Simulation summary

Within r²SCAN+rVV10, CsAgCd2P2 (C2/m) is found to have a shear modulus of 13 GPa and a modulus of elasticity in tension of 35 GPa.
Experimentally, FeSiO3 (ferrosilite) has a shear modulus of 52 GPa (298 K, polycrystalline average). Within DFT (r2SCAN), ferrous metasilicate perovskite is found to have a shear modulus of 158 GPa and a modulus of elasticity in tension of 396 GPa.
Within DFT-PBE, SmPd2In (Fm-3m) is found to have a shear modulus of 19.5 GPa and a modulus of elasticity in tension of 55 GPa.
Within DFT (r2SCAN), tetragonal Cr$_{4}$FeB$_{3}$ (#140) is found to have a shear modulus of 200 GPa and a modulus of elasticity in tension of 477 GPa.
When TaN (hexagonal) is measured, the Young's modulus is 590 GPa. Within DFT (r2SCAN), θ-TaN (P-6m2) (no spin) is found to have a shear modulus of 258 GPa and a modulus of elasticity in tension of 625 GPa.
hexagonal KSnAs (#186) was studied in r²SCAN+rVV10, where its shear modulus equals 20 GPa and its modulus of elasticity in tension equals 49 GPa.
Within DFT (r2SCAN), hexagonal LiPaO$_{3}$ (#194) is found to have a shear modulus of 79.6 GPa.
kesterite Cu$_{2}$ZnGeTe$_{4}$ was studied in r²SCAN+rVV10, where its shear modulus equals 27 GPa and its modulus of elasticity in tension equals 70 GPa.
Within DFT (r2SCAN), hexagonal HfNbNi$_{6}$ (#187) is found to have a shear modulus of 89 GPa and a modulus of elasticity in tension of 234 GPa.
monoclinic Re$_{5}$RuB$_{2}$ (#8) was studied in DFT (r2SCAN), where its shear modulus equals 185.1 GPa and its modulus of elasticity in tension equals 477 GPa.
Within DFT (r2SCAN), NiCuZn3Sb3 (P3m1) is found to have a shear modulus of 22 GPa and a modulus of elasticity in tension of 61 GPa.
Within DFT (r2SCAN), cubic Au$_{2}$TiAl (#225) is found to have a shear modulus of 26 GPa and a modulus of elasticity in tension of 73 GPa.